amorphous Al$_{2}$O$_{3}$ surface with an OH density of 7.2 nm⁻², reaction MoOCl4 → MoOCl3* + Cl*, at a gas pressure of 10 Pa, in a 1.11 nm² simulation cell; transition-state theory on HSE06-D3(BJ)//r2SCAN+rVV10 (remark: r2SCAN+rVV10 missed its lab check on sticking probabilities; includes a surface proton's move; one patch of a glass that a learned potential made; the product can fall back, so it assumes a further step that takes 1 s; the saddle may be that of another motion; the slab has a lower form; with estimated vibrations); log10(net TOF / s⁻¹) at 150 °C, without competing reactions: -2.5; log10(net TOF / s⁻¹) at 250 °C, without competing reactions: -1.8; log10(net TOF / s⁻¹) at 350 °C, without competing reactions: -2.3; log10(net TOF / s⁻¹) at 450 °C, without competing reactions: -3.8
amorphous SiO$_{2}$ surface with an OH density of 4.1 nm⁻², reaction O-H* + Ru(dmbd)(CO)3 → O-Ru(CO)3(dmbd·H)* (Ru(dmbd)(CO)3 = tricarbonyl(2,3-dimethylbutadiene)ruthenium) at a full inhibitor layer of (dimethylamino)trimethylsilane (bound by SiMe3(NMe2) + H* → SiC3H9* + C2H7N; 2.8 per nm²), at a gas pressure of 10 Pa, in a 1.45 nm² simulation cell; transition-state theory on HSE06-D3(BJ)//r2SCAN+rVV10 (remark: not checked against measurements; a higher saddle may lie on the way; one patch of a glass that a learned potential made; the slab has a lower form; with estimated vibrations); log10(net TOF / s⁻¹) at 150 °C, without competing reactions: -42.2; log10(net TOF / s⁻¹) at 250 °C, without competing reactions: -34.8; log10(net TOF / s⁻¹) at 350 °C, without competing reactions: -30.2
Cu (111), bare, reaction [C4H9S]* + RuCp2 → C5H5* + [C4H9S]Ru(C5H5) (RuCp2 = bis(cyclopentadienyl)ruthenium) at a full inhibitor layer of butanethiol (bound by BuSH → C4H9S* + ½ H2; 6.1 per nm²), less one molecule per cell,, at a gas pressure of 10 Pa, in a 1.48 nm² simulation cell; transition-state theory on rev-vdW-DF2//r2SCAN+rVV10 (remark: not checked against measurements; from a constrained structure, not a true saddle; the products lie above the transition state; the top may be a constrained point on the way into the layer; with estimated vibrations); log10(net TOF / s⁻¹) at 150 °C, without competing reactions: -27.2; log10(net TOF / s⁻¹) at 250 °C, without competing reactions: -21.9; log10(net TOF / s⁻¹) at 350 °C, without competing reactions: -18.3
aminated m-HfO$_{2}$(001) (3.8 μ-NH$_{2}$ and 3.8 μ-OH per nm²), reaction BuSH → SBu* + H* (by S-H scission; BuSH = butanethiol), at a gas pressure of 10 Pa, in a 1.06 nm² simulation cell; transition-state theory on rev-vdW-DF2//r2SCAN+rVV10 (remark: this method missed its lab check on sticking probabilities; the product can fall back, so it assumes a further step that takes 1 s; the slab has a lower form; with estimated vibrations); log10(net TOF / s⁻¹) at 150 °C, without competing reactions: -7.8; log10(net TOF / s⁻¹) at 250 °C, without competing reactions: -9.0; log10(net TOF / s⁻¹) at 350 °C, without competing reactions: -9.8; log10(net TOF / s⁻¹) at 450 °C, without competing reactions: -10.4
pristine TiN(100), reaction MoO2Br2 → MoO2Br2* (between the inhibitors) at a full inhibitor layer of aniline (bound by aniline → C6H6N* + ½ H2; 4.5 per nm²), at a gas pressure of 10 Pa, in a 1.78 nm² simulation cell; transition-state theory on optB88-vdW//r2SCAN+rVV10 (remark: not checked against measurements; from a constrained structure, not a true saddle; its electronic state is in doubt; the top may be a constrained point on the way into the layer; with estimated vibrations); log10(net TOF / s⁻¹) at 250 °C, without competing reactions: -5.9; log10(net TOF / s⁻¹) at 400 °C, without competing reactions: -4.8; log10(net TOF / s⁻¹) at 550 °C, without competing reactions: -4.1
bare Mo(110), reaction C4H10N* → C4H9N + H* at a full inhibitor layer of butylamine (bound by BuNH2 → C4H10N* + ½ H2; 5.9 per nm²), 1.54 nm² cell; transition-state theory on r2SCAN+rVV10 (remark: this method missed its lab check on layers' densities and losses; a lower path may exist; the loss may only thin the layer); log10(net TOF / s⁻¹) at 150 °C, without competing reactions: -6.7; log10(net TOF / s⁻¹) at 250 °C, without competing reactions: -1.7; log10(net TOF / s⁻¹) at 350 °C, without competing reactions: 1.7; log10(net TOF / s⁻¹) at 450 °C, without competing reactions: 4.1
W (110), bare, reaction [C5H7O2]* + Mo(CO)6 → [C5H7O2]Mo(CO)5* + CO at a full inhibitor layer of acetylacetone (enol) (bound by Hacac → C5H7O2* + ½ H2; 2.7 per nm²), at a gas pressure of 10 Pa, in a 1.48 nm² simulation cell; transition-state theory on r2SCAN+rVV10 (remark: not checked against measurements; with estimated vibrations); log10(net TOF / s⁻¹) at 150 °C, without competing reactions: -22.6; log10(net TOF / s⁻¹) at 250 °C, without competing reactions: -18.8; log10(net TOF / s⁻¹) at 350 °C, without competing reactions: -16.1
(0001) surface of β-Si$_{3}$N$_{4}$ with 6.0 OH and 6.0 NH groups per square nanometre, reaction O-H* + Mo(cht)(CO)3 → O-Mo(CO)3(cht·H)* (Mo(cht)(CO)3 = tricarbonyl(cycloheptatriene)molybdenum), at a gas pressure of 10 Pa, in a 1.50 nm² simulation cell; transition-state theory on rev-vdW-DF2//r2SCAN+rVV10 (remark: this method missed its lab check on sticking probabilities; the product can fall back, so it assumes a further step that takes 1 s; the slab has a lower form; with estimated vibrations); log10(net TOF / s⁻¹) at 150 °C, without competing reactions: -11.2; log10(net TOF / s⁻¹) at 250 °C, without competing reactions: -12.1; log10(net TOF / s⁻¹) at 350 °C, without competing reactions: -12.6; log10(net TOF / s⁻¹) at 450 °C, without competing reactions: -13.0
Ru (0001), bare, reaction RuCp2 → C10H9Ru* + H* (by C-H scission; RuCp2 = bis(cyclopentadienyl)ruthenium) at a full inhibitor layer of ethanol (bound by EtOH → C2H5O* + ½ H2; 5.7 per nm²), at a gas pressure of 10 Pa, in a 1.57 nm² simulation cell; transition-state theory on optB88-vdW//r2SCAN+rVV10 (remark: not checked against measurements; an unconfirmed saddle; assumes that the H is carried off; the inhibitors move aside, over an unknown barrier; with estimated vibrations); log10(net TOF / s⁻¹) at 150 °C, without competing reactions: -8.6; log10(net TOF / s⁻¹) at 250 °C, without competing reactions: -7.0; log10(net TOF / s⁻¹) at 350 °C, without competing reactions: -5.9
clean TiSi$_{2}$(001) with the C54 structure, reaction Ru(tmm)(CO)3 → Ru(CO)3* + tmm* (Ru(tmm)(CO)3 = tricarbonyl(trimethylenemethane)ruthenium) at a full inhibitor layer of butanethiol (bound by BuSH → C4H9S* + H*; 5.1 per nm²), less one molecule per cell,, at a gas pressure of 10 Pa, in a 1.57 nm² simulation cell; transition-state theory on r2SCAN+rVV10 (remark: not checked against measurements; from a constrained structure, not a true saddle; the final products' energy is unknown; the slab has a lower form; with estimated vibrations); log10(net TOF / s⁻¹) at 150 °C, without competing reactions: -41.7; log10(net TOF / s⁻¹) at 250 °C, without competing reactions: -34.2; log10(net TOF / s⁻¹) at 350 °C, without competing reactions: -29.0
hydroxylated (-111) surface of monoclinic ZrO$_{2}$, with 4.5 bridging OH groups per nm², reaction O-H* + Ru(dmpd)2 → O-Ru(dmpd)* + Hdmpd (Ru(dmpd)2 = bis(2,4-dimethylpentadienyl)ruthenium), at a gas pressure of 10 Pa, in a 1.33 nm² simulation cell; transition-state theory on optB88-vdW//r2SCAN+rVV10 (remark: r2SCAN+rVV10 missed its lab check on sticking probabilities; an upper limit); log10(net TOF / s⁻¹) at 150 °C, without competing reactions: -3.1; log10(net TOF / s⁻¹) at 250 °C, without competing reactions: -2.8; log10(net TOF / s⁻¹) at 350 °C, without competing reactions: -2.6; log10(net TOF / s⁻¹) at 450 °C, without competing reactions: -2.4
Si(100)-(2×1):H with one H per dimer atom, reaction Si-H* + Ru(dmpd)2 → Si-Ru(dmpd)* + Hdmpd (with further changes of bonds; Ru(dmpd)2 = bis(2,4-dimethylpentadienyl)ruthenium), at a gas pressure of 10 Pa, in a 1.18 nm² simulation cell; transition-state theory on optB88-vdW//r2SCAN+rVV10 (remark: r2SCAN+rVV10 missed its lab check on sticking probabilities; a lower path may exist; crowded by its periodic images; other bonds change too; the saddle may be that of another motion; with estimated vibrations); log10(net TOF / s⁻¹) at 150 °C, without competing reactions: -9.9; log10(net TOF / s⁻¹) at 250 °C, without competing reactions: -8.7; log10(net TOF / s⁻¹) at 350 °C, without competing reactions: -7.9; log10(net TOF / s⁻¹) at 450 °C, without competing reactions: -7.2
amorphous Ta$_{2}$O$_{5}$ surface with an OH density of 4.7 nm⁻², reaction C5H13O3Si* + H2 → C5H14O3Si + H* at a full inhibitor layer of trimethoxy(propyl)silane (bound by Si(nPr)(OMe)3 + H* → SiC5H13O2* + CH4O; 1.6 per nm²), at a gas pressure of 10 Pa, in a 1.27 nm² simulation cell; transition-state theory on ωB97M-V//r2SCAN+rVV10 (remark: r2SCAN+rVV10 missed its lab check on layers' densities and losses; one patch of a glass that a learned potential made; the loss may only thin the layer; the slab has a lower form; with estimated vibrations); log10(net TOF / s⁻¹) at 150 °C, without competing reactions: -25.3; log10(net TOF / s⁻¹) at 250 °C, without competing reactions: -18.6; log10(net TOF / s⁻¹) at 350 °C, without competing reactions: -14.1; log10(net TOF / s⁻¹) at 450 °C, without competing reactions: -11.0
(0001) face of 4H-SiC with a single hydrogen atom on every outermost silicon, reaction Si-H* + MoOCl4 → Si-(MoOCl4·H)*, at a gas pressure of 10 Pa, in a 0.98 nm² simulation cell; transition-state theory on rev-vdW-DF2//r2SCAN+rVV10 (remark: this method missed its lab check on sticking probabilities; an electron probably moves on adsorption; on the hexagonally stacked one of this polytype's two terraces; the product can fall back, so it assumes a further step that takes 1 s); log10(net TOF / s⁻¹) at 150 °C, without competing reactions: -15.3; log10(net TOF / s⁻¹) at 250 °C, without competing reactions: -12.6; log10(net TOF / s⁻¹) at 350 °C, without competing reactions: -11.9; log10(net TOF / s⁻¹) at 450 °C, without competing reactions: -12.0
Pt (111), bare, reaction Hf(NMe2)4 → C8H23HfN4* + H* (by C-H scission; Hf(NMe2)4 = tetrakis(dimethylamido)hafnium) at a full inhibitor layer of 3-hexyne (bound by hexyne → C6H9* + ½ H2; 3.0 per nm²), less one molecule per cell,, at a gas pressure of 10 Pa, in a 1.67 nm² simulation cell; transition-state theory on optB88-vdW//r2SCAN+rVV10 (remark: not checked against measurements; assumes that the H is carried off; with estimated vibrations); log10(net TOF / s⁻¹) at 150 °C, without competing reactions: 2.2; log10(net TOF / s⁻¹) at 250 °C, without competing reactions: 0.6; log10(net TOF / s⁻¹) at 350 °C, without competing reactions: -0.4